At the r²SCAN level, a (10-10)-oriented surface of Mg-In compound MgIn5 (space group P-62m, no. 189) (15.1 Å thick film) (remark: doubtful: it includes the strain energy of another functional's geometry) shows a γ_surf of 0.34 J/m^2.
At the GGA-PBEsol level, a (001)-oriented surface of CrB-type NiZr (6.1 Å thick film) (remark: doubtful: it includes the strain energy of another functional's geometry) shows a γ_surf of 2.39 J/m^2.